Computed values

Compound & Case & Theory & Remark & Mean effective coordination number of Be & Mean bond length of Be [Å] & Mean Bader charge of Be [e] & Shortest distance from Be to O vacancy [Å] & Mean change in the bond vectors far from the dopants [Å] \\
\hline
isolated slab with 6 metal-atom layers built from bulk ferroelectric Pca21 HfO$_2$ in the (100) orientation & polar axis c, 1×2 cell, bare, doped with 1 Be for Hf and 1 O vacancy per 51 Å² cell, dopants in the second cation layer & r²SCAN+rVV10 & not checked against measurements & 3.9 & 1.672 & 1.74 & 2.79 & 0.16 \\